Computed values

| crystal | space group | system | method | remark | result |
|---|---|---|---|---|---|
| trigonal Al₄PAsSb₂ (112̄0) surface | P3m1 | film thickness 6.2 Å | HISS | - | calculated smallest valence-to-conduction band gap at the same k-point 1.508 eV |
| tetragonal V-Ni compound VNi | P4/nmm | - | HSE06 | - | calculated bandgap energy 0.00 eV |
| monoclinic beryllium thallium bromide BeTlBr₃ (001) surface | C2/m | film thickness 5.4 Å | r2SCAN | - | electron affinity 2.67 eV |
| tetragonal Y-Ru-Ir compound Y₅RuIr₄ | P4/mmm | - | r²SCAN+SOC | doubtful: it includes the strain energy of another functional's geometry | ΔH_f -0.75 eV per atom |
| orthorhombic sodium platinum selenide Na₂PtSe₂ | Cmc2₁ | - | GW (G0W0 from HSE06) | - | calculated largest energy gap near the Fermi level 2.311 eV; calculated energy separation between the highest filled and lowest empty states 2.311 eV |
| cubic Y-Mn-Co compound YMnCo₄ | F4̄3m | Re-for-Mn substitution (Re_Mn), 1 out of 4 | r2SCAN | - | a 6.939 Å; avg. dopant–NN distance (16 neighbors) 2.892 Å; volume change per atom -0.060 % |
| tetragonal titanium gallium antimonide Ti₅GaSb₂ | I4/mcm | - | PBEsol | - | bulk modulus 131 GPa |
| monoclinic gallium aluminum antimonide GaAl₂Sb₃ | P2 | neutral Ga on the Sb site (Ga_Sb) (next to 3 Al and 1 Ga), 24-site supercell | optB88-vdW | - | calculated largest energy gap near the Fermi level 0.285 eV; calculated energy separation between the highest filled and lowest empty states 0.000 eV |
| cubic aluminum selenide Al₅Se₈ (001) surface | F4̄3m | film thickness 5.2 Å | r2SCAN | - | mean nearest-neighbour (NN) spacing 2.430 Å; slab thickness between the outermost nuclei 3.023 Å; minimum interatomic distance 2.413 Å |
| tetragonal La-Au compound LaAu₄ (001) surface | I4/mmm | film thickness 4.8 Å | HSE06 | doubtful | work function φ 3.97 eV |
| D03 Fe₃Ga | - | W-for-Fe substitution (W_Fe) (next to 4 Fe and 4 Ga), 1 out of 24 | r2SCAN | - | density of states N(E) averaged over approximately E_F ± 0.4 eV 0.698 states/eV per atom; degree of spin polarisation around E_F -49.63 %; net spin magnetic moment per cell 58.09 Bohr magnetons; highest spin magnetic moment among all atomic sites 2.788 Bohr magnetons |
| monoclinic scandium hafnium carbide ScHf₅C₆ (010) surface | C2/m | film thickness 9.8 Å | r2SCAN | - | mean nearest-neighbour (NN) spacing 2.228 Å; slab thickness between the outermost nuclei 8.138 Å; minimum interatomic distance 2.162 Å |
| SnGe14Si | P3m1 | - | HISS | - | calculated largest energy gap near the Fermi level 0.232 eV; calculated energy separation between the highest filled and lowest empty states 0.232 eV |
| triclinic Hf₈CN₅ | P1 | P-for-N substitution (P_N) (site 4 of 5), 1 out of 10 | r2SCAN | doubtful | substitution energy E_sub 2.68 eV |
| Ag3In5Sn | Cm | - | LDA | - | density of states N(E) averaged over approximately E_F ± 0.4 eV 0.401 states/eV per atom |
| Y3ScGa2Se6 | Cm | - | r2SCAN | - | Sc–neighbour distance averaged over the 6 closest atoms 2.780 Å; Ga–neighbour distance averaged over the 6 closest atoms 2.936 Å |
| monoclinic WMo₃S₂Te₆ | Cm | neutral Mo vacancy (V_Mo) (site 3 of 3), 24-atom supercell, referenced to the pure elements | rev-vdW-DF2 | doubtful: it includes the strain energy of another functional's geometry | E_f 3.00 eV |
| tetragonal AlBAs₂ (100) surface | P4̄m2 | film thickness 12.8 Å | r²SCAN+D3(BJ)-ATM | - | electron affinity 4.63 eV |
| monoclinic Nb-Ru compound Nb₄Ru (100) surface | C2/m | film thickness 12.9 Å | HSE03+SOC | - | work function φ 3.45 eV |
| rhombohedral Sc₈C₄N | R3̄m | - | HSE06 | - | modulus of rigidity (Hill average) 70.05 GPa; VRH-averaged elastic modulus E 174.4 GPa; single-crystal elastic constant C11 248.9 GPa; single-crystal elastic constant C12 71.21 GPa; single-crystal elastic constant C13 44.19 GPa; single-crystal elastic constant C33 213.5 GPa |
| Co3Ni2Ag | P-6m2 | - | HISS | - | magnetic moment per atom 1.25 Bohr magnetons per atom |
| Mg2IrCu3 | R-3m | neutral Ir-on-Cu antisite, 24-atom cell, from the pure elements | PET-OMat-S (machine-learned potential) | - | E_f 0.14 eV |
| Ba | - | film, in (0001) orientation,, film thickness ~14 Å | PBEsol+SOC | - | work function φ 2.40 eV |
| orthorhombic mercury zinc sulfide HgZn₂S₃ | Cmc2₁ | - | Stillinger-Weber (force field) | - | atomic volume 21.5 Å³/atom |